Relaxed structures from a DFT study of an O vacancy near the interface of SiO2 on the polar faces of 4H-SiC (model 3)

They can include metastable forms and reference structures, such as a clean host or a free molecule. Learned potentials proposed many of the starting structures, and made any amorphous part.

A periodic cell (C182H16O123Si238, charge +2), relaxed in HSE06:
559
Lattice="10.6704 11.089 0 -11.524 11.089 0 -0.2774 0.1456 26.3739" pbc="T T T"
C 4.121 4.551 0.573
C 3.684 15.586 0.629
C 2.848 18.572 0.592
C 0.038 0.068 0.748
C 1.953 2.2 0.738
C -0.969 3.031 0.736
C 3.284 7.522 0.678
C -5.594 9.649 0.685
C 5.516 9.678 0.706
C -3.505 11.893 0.674
C 7.611 11.903 0.679
C -6.499 12.632 0.697
C 4.598 12.628 0.722
C -1.397 14.111 0.735
C -4.388 14.877 0.671
C 6.695 14.863 0.701
C 1.152 5.241 0.753
C -1.804 5.983 0.794
C -4.792 6.716 0.777
C 6.309 6.74 0.759
C 0.336 8.186 0.822
C -2.586 8.992 0.817
C 8.512 8.993 0.824
C -8.685 10.423 0.831
C -0.395 11.151 0.766
C 1.533 13.278 0.768
C 0.723 16.319 0.755
C -2.229 17.071 0.8
C -0.093 19.272 0.795
C 2.403 10.42 0.855
Si -7.817 13.852 1.225
Si -1.321 1.282 1.288
Si 0.722 3.51 1.346
Si -2.256 4.257 1.331
Si 2.85 5.753 1.294
Si -6.092 7.945 1.315
Si 5.045 7.981 1.349
Si -6.912 10.894 1.285
Si 4.18 10.909 1.31
Si -1.762 12.365 1.283
Si -4.792 13.132 1.313
Si 6.306 13.13 1.331
Si 3.283 13.85 1.268
Si 0.298 14.596 1.346
Si -2.67 15.346 1.331
Si -5.662 16.098 1.303
Si 5.41 16.081 1.326
Si 2.433 16.835 1.282
Si -0.115 6.469 1.388
Si -3.076 7.216 1.356
Si -0.878 9.458 1.429
Si -3.927 10.192 1.37
Si 7.191 10.21 1.385
Si -0.53 17.557 1.378
Si -3.486 18.311 1.362
Si 1.605 19.755 1.373
Si -1.29 20.547 1.414
Si 2.002 8.696 1.451
Si -9.897 11.644 1.621
Si 1.188 11.652 1.642
C -7.802 13.869 3.149
C 0.746 3.509 3.231
C -2.246 4.247 3.22
C 2.886 5.742 3.183
C -3.084 7.224 3.236
C -6.092 7.948 3.205
C 5.016 7.958 3.22
C -3.933 10.17 3.239
C 7.17 10.176 3.25
C -6.929 10.898 3.195
C 4.164 10.898 3.213
C -1.799 12.373 3.203
C 9.305 12.375 3.204
C -4.799 13.123 3.196
C 6.299 13.118 3.212
C 3.293 13.857 3.184
C 0.319 14.594 3.235
C -2.67 15.335 3.218
C -5.666 16.083 3.185
C 5.426 16.076 3.208
C 2.455 16.826 3.188
C -3.508 18.315 3.238
C -0.101 6.467 3.262
C 2.036 8.677 3.302
C -0.924 9.434 3.298
C -0.524 17.557 3.257
C 1.614 19.763 3.259
C -1.346 20.525 3.286
C -9.909 11.643 3.409
C 1.185 11.638 3.427
Si 2.456 4.008 3.83
Si -3.526 5.483 3.844
Si 4.588 6.226 3.839
Si -5.224 11.396 3.846
Si -3.086 13.607 3.84
Si 8.012 13.607 3.843
Si -6.087 14.355 3.814
Si 5.007 14.353 3.833
Si 2.029 15.099 3.84
Si -3.945 16.573 3.84
Si 4.152 17.312 3.842
Si 0.312 1.801 3.908
Si -0.537 4.742 3.866
Si 1.603 6.949 3.888
Si -1.378 7.704 3.889
Si -4.379 8.44 3.852
Si 6.733 8.446 3.864
Si -7.356 9.177 3.863
Si 3.745 9.184 3.885
Si -2.224 10.662 3.879
Si 8.885 10.663 3.88
Si 5.875 11.397 3.859
Si -8.178 12.147 3.879
Si 2.913 12.148 3.903
Si -0.121 12.892 3.915
Si -0.958 15.833 3.865
Si 1.184 18.042 3.876
Si -1.794 18.794 3.885
Si 0.344 20.983 3.945
Si 0.757 9.9 3.97
C 2.464 4.005 5.727
C -3.521 5.48 5.735
C 4.589 6.222 5.726
C -4.378 8.434 5.742
C 6.725 8.434 5.747
C -5.223 11.389 5.736
C 5.874 11.387 5.746
C -3.087 13.606 5.734
C 8.01 13.604 5.736
C 5.015 14.349 5.727
C -6.081 14.352 5.71
C 2.034 15.094 5.738
C -3.945 16.57 5.731
C 4.158 17.31 5.734
C 0.322 1.792 5.783
C -0.526 4.743 5.753
C 1.611 6.953 5.769
C -1.379 7.7 5.773
C -7.358 9.179 5.755
C 3.742 9.179 5.767
C 0.758 9.907 5.831
C -2.231 10.653 5.766
C 8.872 10.653 5.766
C -8.192 12.141 5.762
C 2.901 12.138 5.782
C -0.109 12.882 5.79
C -0.951 15.834 5.756
C 1.185 18.046 5.765
C -1.802 18.79 5.77
C 0.337 20.995 5.815
Si -4.8 13.115 6.346
Si -5.655 16.076 6.345
Si 0.758 3.516 6.38
Si -2.235 4.246 6.355
Si 2.89 5.723 6.373
Si -0.098 6.468 6.388
Si -3.092 7.205 6.367
Si -6.084 7.941 6.372
Si 5.019 7.941 6.374
Si 2.041 8.674 6.414
Si -0.958 9.42 6.417
Si -3.943 10.153 6.37
Si 7.16 10.154 6.374
Si -6.924 10.898 6.379
Si 4.173 10.9 6.391
Si -9.91 11.646 6.4
Si 1.182 11.649 6.413
Si -1.812 12.378 6.386
Si 9.288 12.378 6.383
Si 6.298 13.115 6.353
Si -7.78 13.866 6.363
Si 3.314 13.868 6.376
Si 0.331 14.608 6.39
Si -2.659 15.336 6.357
Si 5.438 16.077 6.352
Si 2.46 16.815 6.379
Si -0.52 17.558 6.39
Si -3.512 18.293 6.369
Si 1.616 19.763 6.41
Si -1.377 20.509 6.413
C -2.225 4.246 8.232
C -3.085 7.205 8.246
C -4.801 13.108 8.227
C 6.296 13.107 8.232
C -7.787 13.86 8.24
C -2.65 15.337 8.236
C -5.656 16.074 8.227
C 5.436 16.075 8.235
C -3.506 18.291 8.248
C 0.764 3.511 8.264
C 2.887 5.723 8.257
C -0.09 6.475 8.271
C -6.087 7.934 8.258
C 5.014 7.933 8.256
C 2.037 8.676 8.296
C -0.953 9.422 8.302
C -3.94 10.141 8.255
C 7.161 10.14 8.257
C -6.932 10.892 8.259
C 4.165 10.892 8.266
C -9.915 11.643 8.292
C 1.179 11.646 8.301
C -1.807 12.37 8.259
C 9.293 12.369 8.254
C 3.308 13.862 8.254
C 0.337 14.603 8.276
C 2.457 16.814 8.267
C -0.514 17.565 8.278
C 1.611 19.764 8.297
C -1.375 20.509 8.3
Si -3.94 3.752 8.83
Si -4.364 14.841 8.83
Si -0.104 0.057 8.926
Si 2.045 2.281 8.909
Si -0.948 3.002 8.866
Si 4.16 4.485 8.873
Si 1.182 5.236 8.895
Si -1.801 5.977 8.867
Si -4.789 6.712 8.863
Si 6.313 6.71 8.861
Si 3.31 7.438 8.911
Si 0.329 8.197 8.935
Si -2.654 8.915 8.917
Si -5.651 9.656 8.881
Si 5.449 9.657 8.88
Si -8.636 10.401 8.913
Si 2.459 10.404 8.912
Si -0.534 11.148 8.931
Si -3.514 11.87 8.859
Si 7.585 11.871 8.858
Si -6.517 12.623 8.865
Si 4.579 12.626 8.87
Si 1.616 13.373 8.922
Si -1.375 14.092 8.874
Si 3.727 15.578 8.888
Si 0.756 16.328 8.914
Si -2.22 17.067 8.877
Si 2.881 18.527 8.921
Si -0.094 19.285 8.944
Si -3.076 20.003 8.916
C -0.947 2.988 10.742
C -3.935 3.751 10.691
C -1.785 5.977 10.745
C -4.779 6.712 10.739
C -3.518 11.854 10.73
C 7.579 11.855 10.727
C -6.527 12.618 10.747
C -4.36 14.84 10.693
C -5.203 17.8 10.736
C -0.111 0.063 10.834
C 1.176 5.236 10.786
C 3.301 7.429 10.814
C 0.337 8.207 10.85
C -2.639 8.901 10.829
C -5.652 9.645 10.765
C 5.445 9.646 10.762
C -8.638 10.403 10.806
C 2.456 10.406 10.802
C -0.539 11.153 10.841
C 4.568 12.62 10.752
C -9.474 13.374 10.815
C 1.621 13.375 10.829
C -1.373 14.077 10.751
C -7.37 15.569 10.76
C 3.719 15.575 10.779
C 0.751 16.328 10.812
C -2.202 17.069 10.759
C 2.873 18.519 10.83
C -3.065 19.99 10.827
C -0.088 19.297 10.863
Si -2.216 4.242 11.293
Si -5.222 4.982 11.295
Si -4.8 13.106 11.273
Si 6.297 13.106 11.27
Si -2.641 15.333 11.3
Si -5.647 16.071 11.294
Si 0.742 3.512 11.39
Si 2.878 5.69 11.431
Si -0.095 6.47 11.419
Si -3.075 7.154 11.422
Si -6.073 7.914 11.384
Si 5.026 7.914 11.373
Si -3.941 10.134 11.38
Si 7.158 10.135 11.374
Si -6.922 10.886 11.384
Si 4.172 10.887 11.38
Si -9.914 11.645 11.427
Si 1.182 11.646 11.436
Si -1.857 12.38 11.424
Si 9.242 12.379 11.416
Si 0.313 14.603 11.409
Si -3.497 18.243 11.425
Si -9.045 8.694 11.489
Si 2.052 8.697 11.465
Si -0.945 9.435 11.504
Si -7.759 13.863 11.454
Si 3.337 13.866 11.465
Si 2.446 16.789 11.473
Si -0.511 17.566 11.459
Si -1.373 20.525 11.508
C -2.188 4.251 13.117
C -5.238 4.985 13.109
C -4.806 13.083 13.083
C 6.291 13.081 13.079
C -2.614 15.343 13.121
C -5.669 16.077 13.113
C 5.029 7.877 13.246
C 7.143 10.107 13.248
C 0.713 3.516 13.272
C -0.076 6.477 13.323
C -3.066 7.102 13.348
C -6.066 7.875 13.258
C -3.952 10.105 13.255
C -6.899 10.878 13.269
C 4.189 10.876 13.264
C -9.913 11.678 13.309
C 1.187 11.674 13.325
C 9.187 12.391 13.343
C 0.284 14.605 13.29
C -3.494 18.193 13.348
C 2.869 5.661 13.367
C -9.012 8.722 13.425
C 2.083 8.716 13.402
C -1.912 12.389 13.353
C -7.724 13.867 13.436
C 3.374 13.869 13.447
C 2.439 16.764 13.433
C -0.487 17.577 13.378
C -0.935 9.458 13.471
C -1.369 20.551 13.47
Si 5.897 11.417 13.748
Si 0.244 1.794 13.82
Si -2.813 2.651 13.839
Si 4.621 6.138 13.831
Si -4.353 8.345 13.828
Si 6.744 8.348 13.817
Si -5.193 11.419 13.765
Si -0.185 12.882 13.836
Si -3.242 13.745 13.846
Si -0.58 4.756 13.854
Si -3.559 5.262 13.86
Si 1.639 6.966 13.9
Si 3.857 9.152 13.941
Si -8.157 12.108 13.903
Si 2.943 12.111 13.911
Si -5.873 14.388 13.873
Si 5.228 14.388 13.872
Si -1.009 15.85 13.879
Si -3.985 16.354 13.862
Si 4.208 17.221 13.855
Si 2.395 3.912 14.004
Si -1.378 7.677 13.98
Si -7.236 9.156 13.956
Si -2.316 10.656 13.988
Si 8.778 10.664 13.985
Si 1.966 15.001 14.033
Si 1.224 18.086 14.032
Si -1.809 18.773 14.003
Si -10.289 9.994 14.055
Si 0.815 9.987 14.057
C -3.927 3.727 15.085
C -4.363 14.822 15.087
O 0.107 1.88 15.434
O 6.707 8.244 15.443
O -5.054 11.641 15.383
O 5.999 11.631 15.365
O -0.854 4.851 15.504
O 4.758 5.948 15.461
O 1.714 7.059 15.535
H -1.37 7.628 15.466
O -4.378 8.231 15.454
O -8.094 11.924 15.527
O 3.02 11.925 15.542
O -0.319 12.935 15.452
O -1.313 15.911 15.51
O 4.428 16.999 15.467
H -1.834 18.742 15.485
O -6.856 9.125 15.588
O 4.215 9.114 15.583
O -2.625 10.652 15.627
O 8.447 10.695 15.621
O 2.059 3.665 15.653
O 1.046 10.226 15.723
O -10.087 10.251 15.7
O 1.63 14.714 15.668
O 1.337 18.285 15.671
H -3.929 3.717 16.169
H -4.355 14.814 16.172
Si -3.976 11.076 16.441
Si 7.089 11.1 16.424
Si 1.044 2.647 16.487
Si -5.535 8.715 16.475
Si 5.557 8.736 16.459
Si 0.593 13.735 16.508
Si -9.122 11.252 16.575
Si 1.992 11.266 16.585
Si -0.571 4.851 17.081
Si 4.688 6.069 17.053
Si 1.819 6.705 17.061
Si -1.01 15.965 17.093
Si 4.278 17.109 17.059
Si 1.429 17.845 17.224
O -4.784 9.92 17.262
O 6.289 9.942 17.254
O -9.796 12.546 17.313
O 1.287 12.531 17.334
O 7.408 12.292 17.448
O 0.041 3.423 17.499
O 0.569 5.879 17.547
O -5.86 7.497 17.488
O 5.242 7.528 17.49
O -3.581 12.237 17.476
O -0.418 14.512 17.502
O 0.157 16.956 17.5
O 2.746 16.967 17.483
O 3.153 6.004 17.551
O -8.396 10.523 17.806
O -6.091 15.934 17.764
O 5.049 15.904 17.8
O 2.714 10.548 17.857
O -1.767 5.415 18.038
O 1.632 8.072 17.97
O -2.203 16.568 18.017
O 1.388 18.929 18.424
Si -3.927 12.743 18.944
O -4.525 14.243 18.93
Si 7.117 12.705 18.954
Si 0.625 8.479 19.081
O 6.579 14.226 19.056
Si -5.83 15.159 19.151
Si 5.266 15.159 19.211
Si -1.542 6.186 19.448
O -0.647 7.636 19.4
Si -8.547 10.519 19.414
Si -1.897 17.343 19.433
O -1.028 18.724 19.434
Si 2.617 10.519 19.459
O -7.088 14.239 19.588
O 6.032 11.729 19.689
O -4.995 11.767 19.685
O 8.521 12.569 19.749
O 4.015 14.226 19.66
Si 0.473 19.292 19.722
O -9.962 9.815 19.834
O 1.112 9.777 19.824
O -2.55 12.735 19.799
O -7.288 9.627 19.924
O -2.963 6.677 19.96
O 3.713 9.464 20.011
O -3.355 17.737 20.009
O -8.507 12.02 20.051
O 2.638 11.966 20.151
O -5.14 5.208 20.329
O -1.102 16.247 20.34
O -5.563 16.267 20.298
O -0.7 5.24 20.451
O -5.238 7.877 20.488
O 5.852 7.802 20.557
Si -7.701 13.25 20.719
Si -4.37 6.554 20.765
Si 3.412 13.258 20.815
Si -4.749 17.572 20.779
Si -6.341 8.939 21.032
Si 4.761 8.854 21.096
O 0.931 18.704 21.173
Si -5.263 11.692 21.291
Si 5.824 11.655 21.305
Si 8.614 12.675 21.348
Si -2.511 12.833 21.405
O -6.531 12.627 21.645
O -1.688 3.102 21.711
O -5.527 10.161 21.739
O 4.597 12.615 21.712
O -8.616 14.168 21.699
O 5.515 10.125 21.752
O 2.475 14.114 21.793
O -2.165 14.335 21.846
Si -1.172 15.606 21.816
Si -0.8 4.418 21.856
O -7.284 8.11 22.034
O 9.69 11.674 21.994
O -1.425 11.82 22.033
O 7.17 12.245 21.97
O -3.959 12.358 21.982
O 2.35 16.768 22.099
O 2.597 5.73 22.185
O 3.85 8.019 22.16
O -3.981 6.396 22.324
Si 2.04 18.351 22.299
O 0.248 15.212 22.443
O -4.439 17.354 22.359
O 0.642 4.052 22.471
Si 2.231 4.18 22.631
Si 1.845 15.334 22.647
O -1.845 16.732 22.746
O -1.544 5.377 22.884
Si 3.024 7 23.042
O 8.791 9.566 23.28
O -2.388 9.726 23.286
Si -2.896 6.018 23.446
Si -3.261 17.028 23.415
Si 9.512 11.01 23.452
Si -1.633 11.145 23.48
O 1.611 18.663 23.866
O 1.955 7.77 24.029
O -11.215 11.041 24.119
O -0.163 11.072 24.145
O 2.757 4.146 24.183
O -2.356 7.331 24.19
O 2.244 15.272 24.228
O -3.009 18.307 24.342
Si -3.012 8.763 24.426
O -3.62 15.846 24.435
Si -3.487 19.816 24.437
O 3.848 6.505 24.508
O 6.419 8.717 24.504
O 8.586 11.859 24.452
O -2.543 12.033 24.471
O -3.521 5.09 24.575
O -4.608 8.581 24.569
O -6.167 15.506 24.586
O -7.104 9.063 24.688
O -5.117 11.05 24.663
O 5.924 11.21 24.706
O -4.619 13.483 24.697
O 6.87 13.612 24.669
O 4.794 15.09 24.657
O 3.952 9.209 24.752
O 3.662 17.447 24.771
Si 3.911 4.845 25.099
Si -7.909 7.694 25.058
Si 3.468 15.872 25.134
Si -5.694 9.636 25.212
Si 5.402 9.77 25.238
Si -3.988 12.097 25.201
Si 7.188 12.136 25.203
Si -4.747 14.988 25.195
Si 6.298 14.989 25.232
Si 3.043 7.984 25.266
Si -10.7 11.495 25.572
Si 0.39 11.472 25.597
O 1.357 1.984 25.713
O 0.98 13.021 25.746
O -2.518 9.416 25.809
O 8.536 9.394 25.807
O 1.719 10.489 25.819
O -9.347 10.574 25.797
H -1.214 3.195 26.013
H 0.811 5.382 26.03
H 6.06 6.909 26.037
H -6.761 12.744 25.973
H 4.319 12.761 25.999
H -1.639 14.282 26.012
H 0.396 16.46 26.031
H -2.045 6.149 26.079
H -5.05 6.852 26.058
H 0.062 8.353 26.1
H -2.471 17.234 26.085
H -0.372 19.426 26.072
